| Compound | Space group | Method | Result |
|---|---|---|---|
| wurtzite-stannite Cu₂MnSiSe₄ | - | r²SCAN | K/μ 2.68; longitudinal elastic wave velocity (v_l) 4.46 km/s; transverse sound velocity 2.22 km/s; mean sound velocity v_m 2.50 km/s; Debye temperature T_D 266 K; minimal lattice thermal conductivity (k_min) 0.64 W/(m K) |
| Ba6Te5Se | C2/m | r2SCAN+rVV10 | m_e* 0.39 m0 |
| triclinic MgTi₃V₅O₁₆ | P1 | r2SCAN+U | average QTAIM atomic volume of Mg 4.6 Å³; average QTAIM atomic volume of Ti 7.0 Å³; average QTAIM atomic volume of V 7.4 Å³; average QTAIM atomic volume of O 13.0 Å³ |
| orthorhombic NbPd₂Pt | Pmmn | r²SCAN | bare conduction-electron plasma energy E_p 3.63 eV; unscreened plasma energy (minimum over polarisation directions) 3.08 eV; lowest bulk plasmon energy 22.68 eV; absorptance averaged over the solar spectrum in the opaque limit 42 %; T_vis of a 10 nm film 13 %; spectral extent of optical hyperbolicity 0.00 eV |